- Nb (Im-3m), free-standing 0.94 nm thick (110) film, 4 atomic layers, 300 K, current along [001]: PBEsol + non-self-consistent spin-orbit coupling on rescaled r2SCAN geometries (remark: not checked against measurements) ballistic conductance per width G/W at -0.2 eV relative to the Fermi level 21.4 G₀/nm, ballistic conductance per width G/W at -0.1 eV relative to the Fermi level 21.3 G₀/nm, ballistic conductance per width G/W at +0.1 eV relative to the Fermi level 19.0 G₀/nm, ballistic conductance per width G/W at +0.2 eV relative to the Fermi level 17.6 G₀/nm
- HCl on an initially clean (100) surface of Si$_{0.5}$Ge$_{0.5}$ with tilted (buckled) dimers in a p(2×2) arrangement, coverage 0.82 per nm², intact: RPA+rSE@PBEsol//r2SCAN+rVV10 (remark: not checked against measurements; one random arrangement of the alloy; at best metastable, as a reacted form is lower in r2SCAN+rVV10) adsorption energy E$_{ads}$ (negative = exothermic) -0.37 eV
- single Cs atom on freestanding pristine monolayer MoTe$_2$ in the 1H phase: r2SCAN+rVV10 (remark: this method missed its lab check) E$_{ads}$ at the most favorable site, referenced to the isolated atom, positive for binding 1.76 eV, saddle-point energy for passing through, measured from the free-atom limit 5.64 eV, energy at the most stable site relative to bulk Cs -0.98 eV, relative energy of the pass-through transition state (zero: Cs atom in its bulk) 6.42 eV
- NbAs (I4$_1$md, No. 109), free-standing (001) nanofilm (thickness 1.77 nm), 12 atomic layers, unlike faces with the top one Nb-terminated, with 8.3 F atoms/nm² adsorbed in an ordered layer on the top face, 300 K, current along the more conductive in-plane <100> axis: RPBE on rescaled r2SCAN geometries (remark: not checked against measurements) ballistic Landauer conductance per width 7.67 G₀/nm, Sharvin conductance per unit area 0.334 ×10¹⁵ S/m², Sharvin conductance per unit area relative to the bulk value 6.23, conductivity relative to bulk at the same constant relaxation time 5.01, G$_{bal}$/G$_{bal}$,clean along the same crystal direction 1.29
- fluorinated α-Al2O3(0001), with 15.3 F per nm², ligand transfer F* + SiCl4 → Cl* + SiFCl3, which hands Cl to a top Al atom (originally bonded to 3 O and 3 F; already with 1 Cl in place of as many F), 1.37 nm² cell: r2SCAN+rVV10 (remark: not checked against measurements; a surface atom is also pulled from its site) energy of the adsorbed product state with respect to the separated reactants 1.57 eV
- WSi$_2$ (I4/mmm, No. 139), randomly distributed P_Si substitutional defects, 5.8 per 100 lattice sites, or 9% of the Si sites: PBEsol r.m.s. atomic displacement √⟨u²⟩ relative to the lattice sites 0.02 Å, largest principal strain against the perfect crystal at equal volume (in any cell, uncertain by up to 2 points) 0.1 %
- gaseous GaHBr⁻, anion of: bromohydridogallium: ωB97M-V//ωB97X-D3(BJ) spin multiplicity of the ground state 1
- AlN(10-10), with one NH2 on each top Al and one H on each top N, after replacing 6.5 NH2 per nm² by Cl, reaction NH2(surface) + 1/2 Cl2(g) → Cl(surface) + 1/2 N2(g) + H2(g), 0.93 nm² cell: r2SCAN+rVV10 (remark: not checked against measurements) ΔE$_r$ averaged over coverage from 0 to this value -0.77 eV
- antipolar o-Hf$_{0.5}$Zr$_{0.5}$O$_2$ (010) film (Pbca, freestanding, 6 cation layers thick), indexed on a 10.0 × 5.2 × 5.1 Å cell, Hf and Zr in alternate planes, with 5 H2O taken up on each face per 51 Å² cell: LDA on r2SCAN+rVV10 geometries (remark: not checked against measurements; some molecules are loosely bound and turn easily; sensitive to the arrangement of H) size of the vacuum-level shift from one face to the other 0.19 eV
- adsorbate-free Cu (111) facet, Si atom (in ClSi; bonded to Cl, and to 3 Cu of the surface) of reacted SiCl2 (split into ClSi (on Cu) and Cl (on Cu)), coverage 1.14 per nm²: RPBE ΔSCF on r2SCAN+rVV10 geometries (remark: not checked against measurements; other products may be lower) Si 2p3/2 chemical shift from silicon bonded to 2 Cl in the free SiCl$_2$ molecule, vacuum-referenced by adding the adsorbate-free surface's work function -4.78 eV
- clean (110)-oriented RuAl surface, surface Ru atom (bonded to 6 Al and 4 Ru, and to 2 C of the adsorbate; 0.2 Å above the adsorbate-free surface's top heavy atom) beside intact adsorbed tricarbonyl(2,3-dimethylbutadiene)ruthenium, coverage 1.00 per nm²: r2SCAN ΔSCF on r2SCAN+rVV10 geometries (remark: its lab check passed, but had no case like this; at best metastable, as a reacted form is lower) Ru 3d5/2 CLS relative to the substrate component 0.58 eV, initial-state contribution to the Ru 3d5/2 core-level shift relative to the substrate peak 0.49 eV, core-hole screening contribution to the Ru 3d5/2 BE shift relative to the substrate signal 0.09 eV
- wurtzite GaN (P63mc), Ga on N's site, charge +3, spin 1/2, about Cs symmetry, nucleus: N with 4 Ga at 1.85 to 1.97 Å, 3.49 Å from the atom with the most spin, mean of 2 alike: HSE06 (remark: this charge is never the stable one) net p-electron spin within the atom's projector augmented-wave sphere 0.019 electrons
- N dangling bond (backed by two Si and one Ga) near the interface of Si$_3$N$_4$ on the polar faces of GaN, 1.1 Å into the amorphous Si3N4 from interface 1, the Ga face, (0001), of GaN against Si3N4, total charge 0, reaction: N• + H2 → N-H + H: r2SCAN+rVV10 + transition-state theory with a kT/h prefactor (remark: one path at one site in one model; the released atom ends up bonded, not free; the products have a lower arrangement; not checked against measurements) log10(k$_{reverse}$ [s⁻¹]) at 125 °C, incl. ZPE -0.9, log10(k$_{reverse}$ [s⁻¹]) at 400 °C, incl. ZPE 5.0
- α-quartz SiO2(0001) with 9.7 geminal silanols per nm², N atom (in a molecule with no bond to the surface; bonded to 2 H and 2 C; donating 2 H bonds to O) of intact adsorbed HNMe2, coverage 0.70 per nm²: r2SCAN ΔSCF on r2SCAN+rVV10 geometries (remark: not checked against measurements) core-level N 1s binding-energy shift (relative to N bonded to H and 2 C in gaseous HNMe2) 1.86 eV, initial-state part of the N 1s shift (relative to N bonded to H and 2 C in gaseous HNMe2) 2.89 eV, final-state (screening) part of the N 1s shift (relative to N bonded to H and 2 C in gaseous HNMe2) -1.03 eV
- amorphous Ga-Zn oxide (Ga:Zn = 5:1), O atom (bonded to 2 Ga and 1 Zn; to 3 Ga and 1 Zn without the defect; 1.41 Å from the defect) at interstitial H (charge +1; as a hydroxyl; nearest metals Ga at 2.3 Å, Ga at 2.4 Å, Zn at 2.4 Å, Ga at 2.7 Å and Ga at 2.8 Å): r²SCAN (remark: not checked against measurements; a learned potential made the glass; without the cell's charged background, about 0.2 eV higher per unit of positive charge; with the core hole its sign may differ) O 1s binding energy shift in the initial-state approximation, relative to the O mean in the pristine film -0.17 eV, initial-state O 1s core-level binding energy shift relative to the same atom in the defect-free structure -0.06 eV
- (111) surface of iridium with 25% of its fcc hollows occupied by oxygen in a 2×2 superstructure, C atom (in C2H5Ga; bonded to 3 H and C) of reacted GaEt3 (split into C2H5Ga (on Ir and O), C2H5 (on O) and C2H5 (on Ir)), coverage 0.98 per nm²: PBEsol ΔSCF on r2SCAN+rVV10 geometries (remark: not checked against measurements; other products may be lower) ΔBE (C 1s, adsorbate-free surface WF added) vs. C bonded to 3 H and C in TEGa gas -0.54 eV